Calculations on P63/mmc Dy(10-10) on Amm2 KNbO3(100) with r²SCAN+rVV10 with HSE06 band edges (remark: this method failed a lab check: a barrier's change between two metals on one substrate; 4f levels left out) yield a ΦBn of 0.01 eV and a ΦBp of 3.28 eV.

Calculations on a film of crystalline NbAlC2 on amorphous HfO2, with 7 O/nm² at the interface with r²SCAN with HSE06 band edges (remark: a learned potential made the glass; doubtful) yield a ΦBp of 3.823 eV.